First-principles data

- GeSb2Te4, sheet: revPBE (remark: doubtful) VBM depth below vacuum 4.5 eV
- WO$_{2}$, two-dimensional (2D) nanosheet: DFT (PBE) VBM depth below vacuum 6.5 eV
- PtTe$_{2}$, two-dimensional (2D) nanosheet, uniaxial ε = +0.75% along the shortest lattice translation: DFT (r2SCAN) VBM depth below vacuum 4.9 eV
- MoSSe, two-dimensional (2D) nanosheet, in-plane uniaxial ε = +1.6%, ⊥ shortest lattice translation: DFT (PBE) (remark: doubtful) VBM depth below vacuum 6.0 eV
- GdLaBr6, sheet: DFT (PBE) VBM depth below vacuum 7.6 eV
- WTe$_{2}$, two-dimensional (2D) nanosheet: DFT (PBEsol) VBM depth below vacuum 4.8 eV
- MoTe$_{4}$Br, two-dimensional (2D) nanosheet, in-plane uniaxial ε = +1%, ⊥ shortest lattice translation: DFT (PBEsol) VBM depth below vacuum 5.0 eV
- BiSbS3, sheet: DFT (PBE) (remark: doubtful) VBM depth below vacuum 6.1 eV
- InBiSb4Se6Te3, sheet: HSE06@PBE (remark: doubtful) VBM depth below vacuum 5.6 eV
- TiSn$_{2}$S$_{6}$, two-dimensional (2D) nanosheet, biaxially strained in plane by +2.25%: hybrid DFT (HSE06) VBM depth below vacuum 7.2 eV
- ScGe$_{2}$SbS$_{5}$, two-dimensional (2D) nanosheet, +2% uniaxial strain along the shortest lattice vector, other dimensions fixed: DFT (PBE) (remark: doubtful) VBM depth below vacuum 6.5 eV
- CdSeMoO$_{6}$, two-dimensional (2D) nanosheet, biaxially strained in plane by +1.5%: rSCAN VBM depth below vacuum 8.9 eV
- HfZrS2Se2, sheet, -2% biaxial strain in its plane: HSE03 VBM depth below vacuum 6.0 eV
- GaTe, two-dimensional (2D) nanosheet: hybrid DFT (HSE06) VBM depth below vacuum 5.4 eV
- Ge$_{2}$BiSb$_{3}$Te$_{8}$, two-dimensional (2D) nanosheet, biaxially strained in plane by +2.25%: PBE0@PBE (remark: doubtful) VBM depth below vacuum 5.2 eV
- Al$_{4}$TeSe$_{2}$S, two-dimensional (2D) nanosheet, in-plane uniaxial ε = +2%, ⊥ shortest lattice translation: PBEsol+D3 (remark: doubtful) VBM depth below vacuum 5.3 eV